Computed values

## BaYScO4 [Pnma]
r2SCAN shifted to the HSE06 gap results
direct absorption edge (α = 1 μm⁻¹): 5.65 eV
calculated onset energy in excess of the band gap E_g: 0.37 eV
direct absorption edge (α = 10 μm⁻¹): 6.11 eV
direct absorption coefficient at 589 nm: 0.00 per μm
theoretical maximum power conversion efficiency of a 0.5 μm thick solar cell from direct absorption: 0.0 %

## H₂Te₂O₃F₄ [Fdd2]
r2SCAN+rVV10 shifted to the HSE06 gap results
direct absorption edge (α = 1 μm⁻¹): 6.15 eV
calculated onset energy in excess of the band gap E_g: 0.00 eV
direct absorption edge (α = 10 μm⁻¹): 6.18 eV
direct absorption coefficient at 589 nm: 0.00 per μm
theoretical maximum power conversion efficiency of a 0.5 μm thick solar cell from direct absorption: 0.0 %

## K₃V₃O₈ [P3̄m1]
r2SCAN+U shifted to the HSE06 gap results
direct absorption edge (α = 1 μm⁻¹): 2.92 eV
calculated onset energy in excess of the band gap E_g: 0.09 eV
direct absorption edge (α = 10 μm⁻¹): 3.71 eV
direct absorption coefficient at 589 nm: 0.00 per μm
theoretical maximum power conversion efficiency of a 0.5 μm thick solar cell from direct absorption: 3.4 %

## SrHf(PO₄)₂ [C2/m]
r2SCAN shifted to the HSE06 gap results
direct absorption edge (α = 1 μm⁻¹): 6.76 eV
calculated onset energy in excess of the band gap E_g: 0.13 eV
direct absorption edge (α = 10 μm⁻¹): 7.37 eV
direct absorption coefficient at 589 nm: 0.00 per μm
theoretical maximum power conversion efficiency of a 0.5 μm thick solar cell from direct absorption: 0.0 %